Formula; Case; Functional; Energy of mixing from SnGeSb4Te8 and SnGeSb4Se8 as such sheets [meV/atom]
SnGeSb4Te4Se4; two-dimensional crystal; PET-OMAD-S (machine-learned potential); 14.90